First-principles data

hexagonal SrZnOTe [P63mc], (10-10) biaxial strain, ε = +0.75% by GGA-PBEsol => lowest Γ-point phonon frequency excluding acoustic modes (imaginary reported as negative) 38.79 cm-1, ε∞ (isotropic average) 6.183, direction-averaged n(0) 2.487
tetragonal TiAu2Cu [P4/mmm] by r²SCAN => theoretical density 13.36 g/cm3, mean NN distance 2.709 Å, lattice parameter a 3.030 Å, length of lattice vector c 6.841 Å, mean distance between the titanium site and the 12 closest atoms 2.883 Å
orthorhombic TaSi [Cmcm] by LAK (remark: doubtful) => mean Fermi speed 6.300 10⁵ m/s
tetragonal SrGe2Bi [P4/mmm] by PET-MAD-S 1.6 (machine-learned potential) => polycrystalline shear modulus in the Voigt-Reuss-Hill approximation 20.61 GPa, Young's modulus (Voigt–Reuss–Hill average) 54.18 GPa, c11 66.85 GPa, c12 36.96 GPa, c13 39.67 GPa, c33 72.15 GPa
monoclinic ordered Cs0.75Rb0.25O [C2] by LDA => formation energy per atom -1.2 eV/atom
BaPdSiGe2 [I4mm], +1% biaxial strain in the (100) plane by HSE06 => lowest Γ-point phonon frequency excluding acoustic modes (imaginary reported as negative) 106.3 cm-1
Li2Be2PAs [P-6m2] by GGA-PBEsol => elastic-constant Debye temperature TD 537.7 K
orthorhombic NbW2 [Cmme] by HSE06 => calculated Eg 0.0 eV